Simulation summary

Q: What does r²SCAN+rVV10 give for a surface Zr atom (bonded to 6 O, and to O of the adsorbate; 1.6 Å below the adsorbate-free surface's top heavy atom) beside reacted tBuCOOH (split into C5H9O2 (on Zr) and H (on O)) on hydroxylated monoclinic ZrO2(-111), with 4.5 bridging OH per nm² (coverage 0.75 per nm²) (remark: other products may be lower)?
A: The shortest bond length Zr-O is 2.02 Å, the longest bond length Zr-O is 2.32 Å and the bond length Zr-O (to the adsorbate) is 2.32 Å.